Q: What does harmonic transition-state theory on r²SCAN+rVV10//rev-vdW-DF2 give for the reaction HI* → H* + I* on Rh(111) precovered with 1.3 hfac per nm² (1.57 nm² cell, hfac: hexafluoroacetylacetonate) (remark: the same calculation in rev-vdW-DF2 missed its lab check on clean surfaces' barriers; any barrier to entering the layer is left out; the saddle is mainly another motion than the bond's breaking; the slab's lower magnetic state isn't used)?
A: The log10 of the reaction probability per collision from the gas (300 °C, if the layer doesn't block it) is 0.0.